| crystal | symmetry | system | theory | remark | result |
|---|---|---|---|---|---|
| zinc blende GeSi | - | indium substituting for silicon (InSi), ordered model, q = -1, n_def = 1×10²⁰ cm⁻³, without phonon-carrier scattering | r²SCAN + T-matrix and Boltzmann transport | this method missed its lab check on dopants that give free carriers; the real, disordered material conducts heat much less well | mean phonon-defect scattering rate from the mass change alone (0.5 THz) 0.014 ns⁻¹; mean phonon-defect scattering rate from the mass change alone (1 THz) 0.28 ns⁻¹; mean phonon-defect scattering rate from the mass change alone (1.5 THz) 2.1 ns⁻¹; mean phonon-defect scattering rate from the mass change alone (2 THz) 16 ns⁻¹; mean phonon-defect scattering rate from the mass change alone (3 THz) 50 ns⁻¹; mean phonon-defect scattering rate from the mass change alone (4 THz) 24 ns⁻¹ |
| IGZO (ZnInGaO4) | R3m | scandium substituting for zinc (ScZn), ordered model, q = +1, n_def = 1×10²⁰ cm⁻³, without phonon-carrier scattering | HSE06 (partly with r²SCAN force constants) + T-matrix and Boltzmann transport | the same calculation in r2SCAN missed its lab check on dopants that give free carriers; the real, disordered material conducts heat much less well | mean phonon-defect scattering rate from the mass change alone (0.5 THz) 0.00047 ns⁻¹; mean phonon-defect scattering rate from the mass change alone (1 THz) 0.0077 ns⁻¹; mean phonon-defect scattering rate from the mass change alone (1.5 THz) 0.041 ns⁻¹; mean phonon-defect scattering rate from the mass change alone (2 THz) 0.15 ns⁻¹; mean phonon-defect scattering rate from the mass change alone (3 THz) 1.9 ns⁻¹; mean phonon-defect scattering rate from the mass change alone (4 THz) 7.4 ns⁻¹ |
| indium monoarsenide (InAs) | - | hydrogen substituting for arsenic (HAs), 1E20 defects/cm3 of charge +2, H shifted off its lattice site (interstitial-like, adjacent vacancy), phonon scattering by carriers not included | r²SCAN + T-matrix and Boltzmann transport | this method missed its lab check on dopants that give free carriers; the host's gap nearly or wholly closes in this functional | mean phonon-defect scattering rate from the mass change alone (0.5 THz) 0.025 ns⁻¹; mean phonon-defect scattering rate from the mass change alone (1 THz) 0.50 ns⁻¹; mean phonon-defect scattering rate from the mass change alone (1.5 THz) 5.1 ns⁻¹; mean phonon-defect scattering rate from the mass change alone (2 THz) 12 ns⁻¹ |
| beta-Ga2O3 | C2/m | Ge on Ga's site, tetrahedral Ga site, charge +1, no free-carrier scattering, 1e20 defects/cm³ | PBEsol (partly with r²SCAN force constants) + T-matrix and Boltzmann transport | the same calculation in r2SCAN missed its lab check on dopants that give free carriers; the longest shear waves are probably too slow | mean phonon-defect scattering rate from the mass change alone (1 THz) 0.00016 ns⁻¹ |
| 3C-SiC | F-43m | Mn on C's site, charge +1, 2 unpaired electrons, Mn relaxed off the site, like an interstitial beside a vacancy, no free-carrier scattering, 1e20 defects/cm³ | r²SCAN + T-matrix and Boltzmann transport | this method missed its lab check on dopants that give free carriers; leaves out scattering by the defect's spin or reorientation | mean phonon-defect scattering rate from the mass change alone (2 THz) 0.17 ns⁻¹; mean phonon-defect scattering rate from the mass change alone (3 THz) 1.0 ns⁻¹; mean phonon-defect scattering rate from the mass change alone (4 THz) 4.4 ns⁻¹; mean phonon-defect scattering rate from the mass change alone (6 THz) 56 ns⁻¹; mean phonon-defect scattering rate from the mass change alone (8 THz) 120 ns⁻¹; mean phonon-defect scattering rate from the mass change alone (12 THz) 45 ns⁻¹ |
| BN | F-43m | C on N's site, charge -1, no free-carrier scattering, 1e20 defects/cm³ | HSE06 (partly with r²SCAN force constants) + T-matrix and Boltzmann transport | the same calculation in r2SCAN missed its lab check on dopants that give free carriers | mean phonon-defect scattering rate from the mass change alone (3 THz) 0.00053 ns⁻¹; mean phonon-defect scattering rate from the mass change alone (4 THz) 0.0017 ns⁻¹; mean phonon-defect scattering rate from the mass change alone (6 THz) 0.0090 ns⁻¹; mean phonon-defect scattering rate from the mass change alone (8 THz) 0.030 ns⁻¹; mean phonon-defect scattering rate from the mass change alone (12 THz) 0.18 ns⁻¹; mean phonon-defect scattering rate from the mass change alone (16 THz) 0.89 ns⁻¹ |
| gallium(III) antimonide (GaSb) | - | indium substituting for gallium (InGa), neutral, defect concentration 1 × 10²⁰ cm⁻³ | r²SCAN + T-matrix and Boltzmann transport | this method missed its lab check | mean phonon-defect scattering rate from the mass change alone (0.5 THz) 0.0084 ns⁻¹; mean phonon-defect scattering rate from the mass change alone (1 THz) 0.24 ns⁻¹; mean phonon-defect scattering rate from the mass change alone (1.5 THz) 5.3 ns⁻¹; mean phonon-defect scattering rate from the mass change alone (2 THz) 6.3 ns⁻¹; mean phonon-defect scattering rate from the mass change alone (3 THz) 0.83 ns⁻¹ |
| aluminium nitride (AlN) | - | tin substituting for aluminum (SnAl), 1E20 defects/cc, defect charge +1, free-carrier scattering off | PBEsol (partly with r²SCAN force constants) + T-matrix and Boltzmann transport | the same calculation in r2SCAN missed its lab check on dopants that give free carriers | mean phonon-defect scattering rate from the mass change alone (2 THz) 2.3 ns⁻¹; mean phonon-defect scattering rate from the mass change alone (3 THz) 22 ns⁻¹; mean phonon-defect scattering rate from the mass change alone (4 THz) 210 ns⁻¹; mean phonon-defect scattering rate from the mass change alone (6 THz) 110 ns⁻¹; mean phonon-defect scattering rate from the mass change alone (8 THz) 65 ns⁻¹; mean phonon-defect scattering rate from the mass change alone (12 THz) 65 ns⁻¹ |
| cubic indium sesquioxide | - | gallium substituting for indium (GaIn), In(S6) site, q = +2, without phonon-carrier scattering, n_def = 1e20 cm⁻³ | r²SCAN + T-matrix and Boltzmann transport | this method missed its lab check on dopants that give free carriers; rough, as an atom is too loosely held to be harmonic | mean phonon-defect scattering rate from the mass change alone (0.5 THz) 0.0024 ns⁻¹; mean phonon-defect scattering rate from the mass change alone (1 THz) 0.037 ns⁻¹; mean phonon-defect scattering rate from the mass change alone (1.5 THz) 0.19 ns⁻¹; mean phonon-defect scattering rate from the mass change alone (2 THz) 0.67 ns⁻¹; mean phonon-defect scattering rate from the mass change alone (3 THz) 7.4 ns⁻¹; mean phonon-defect scattering rate from the mass change alone (4 THz) 16 ns⁻¹ |
| gallium mononitride (GaN) | - | cobalt substituting for gallium (CoGa), 1 × 10^20 defects per cm^3, each with charge -1 and 3 unpaired electrons, no phonon scattering by free carriers | r²SCAN + T-matrix and Boltzmann transport | this method missed its lab check on dopants that give free carriers; leaves out scattering by the defect's spin or reorientation | mean phonon-defect scattering rate from the mass change alone (1 THz) 0.0011 ns⁻¹; mean phonon-defect scattering rate from the mass change alone (1.5 THz) 0.0056 ns⁻¹; mean phonon-defect scattering rate from the mass change alone (2 THz) 0.019 ns⁻¹; mean phonon-defect scattering rate from the mass change alone (3 THz) 0.11 ns⁻¹; mean phonon-defect scattering rate from the mass change alone (4 THz) 0.56 ns⁻¹; mean phonon-defect scattering rate from the mass change alone (6 THz) 3.8 ns⁻¹ |
| zinc monoxide (ZnO) | - | arsenic substituting for zinc (AsZn), 1E20 defects/cc, defect charge +1, free-carrier scattering off | HSE06 (partly with r²SCAN force constants) + T-matrix and Boltzmann transport | the same calculation in r2SCAN missed its lab check on dopants that give free carriers; the longest shear waves are probably too slow | mean phonon-defect scattering rate from the mass change alone (0.5 THz) 0.00023 ns⁻¹; mean phonon-defect scattering rate from the mass change alone (1 THz) 0.0036 ns⁻¹ |
| α-beryllium monoxide | - | hafnium substituting for beryllium (HfBe), 1E20 defects/cc, defect charge +2, free-carrier scattering off | r²SCAN + T-matrix and Boltzmann transport | this method missed its lab check on dopants that give free carriers; rough, as an atom is too loosely held to be harmonic | mean phonon-defect scattering rate from the mass change alone (3 THz) 180 ns⁻¹; mean phonon-defect scattering rate from the mass change alone (4 THz) 610 ns⁻¹; mean phonon-defect scattering rate from the mass change alone (6 THz) 74 ns⁻¹; mean phonon-defect scattering rate from the mass change alone (8 THz) 46 ns⁻¹; mean phonon-defect scattering rate from the mass change alone (12 THz) 47 ns⁻¹; mean phonon-defect scattering rate from the mass change alone (16 THz) 56 ns⁻¹ |